## GaAl2N3 (space group P63mc), -0.5% biaxial strain in the (0001) plane
SCAN+rVV10 results
volume: 10.6 Å³ per atom

## Rb2NaMgF6 (space group Fm-3m)
AM05 results
remark: doubtful: the average over energy may be far from the value at the Fermi level itself, and can even change the other way
density of states within about 0.2 eV of the Fermi level: 1.612 states/eV per atom

## Mg2Cd3S5 (space group R3m)
DFT-r2SCAN results
volume: 24.3 Å³ per atom

## ordered CsAuTe2.5Se0.5 (space group C2)
DFT-r2SCAN results
mean electron mass: 0.77 electron masses

## AlB4N3P2 (space group R3m), -3% equibiaxial strain in (0001), other strain components zero
r2SCANh results
computed smallest direct gap: 2.040 eV

## MoBr3 (space group R-3c)
DFT-HSE06 results
remark: not the ground state; doubtful: two programs disagree under PBEsol
computed band gap: 2.10 eV

## TaZrN2 (space group P-62m)
DFT-PBEsol results
energy of formation: -1.38 eV per atom

## Cd2InPN4 (space group Pmn21)
r2SCAN+D4 results
remark: doubtful
mean electronic relative permittivity: 5.972
long-wavelength refractive index (mean over directions): 2.444